{"formula": "surface reaction ScBr₃* + H* ⟶ ScBr₂* + HBr* on the Al/Sc-terminated Al₃Sc(111) slab", "xc": "r²SCAN+rVV10//rev-vdW-DF2", "remark": "the same calculation in rev-vdW-DF2 missed its lab check; no saddle, and the path may rise further; the top lies below the separated reactants or products", "proposed-path barrier height with the reactants adsorbed far apart as the zero of energy [eV]": 2.59}
{"formula": "the reaction CH3OH* + O* → CH3O* + OH* on Mo(321)", "xc": "optB88-vdW//rev-vdW-DF2", "remark": "the same calculation in rev-vdW-DF2 missed its lab check; a lower minimum lies just before the saddle; no saddle was found on the path; the top lies below the separated reactants or products", "proposed-path barrier height with the reactants adsorbed far apart as the zero of energy [eV]": -0.11}
{"formula": "Langmuir–Hinshelwood reaction between MoNI₃* and H* giving MoNI₂* and HI* on Mo/N-terminated beta-Mo₂N(001)", "xc": "RPBE//rev-vdW-DF2", "remark": "the program warned about an electronic state; the barrier may be far too high, as the path may not begin at the reactant's lowest pose; no saddle, and the path may rise further", "proposed-path barrier height with the reactants adsorbed far apart as the zero of energy [eV]": 2.75}
{"formula": "the reaction ZnCl* + H* → Zn* + HCl* on Rh(111)", "xc": "r²SCAN+rVV10//rev-vdW-DF2", "remark": "the same calculation in rev-vdW-DF2 missed its lab check; no saddle, and the path may rise further; the slab's lower magnetic state isn't used", "proposed-path barrier height with the reactants adsorbed far apart as the zero of energy [eV]": 1.54}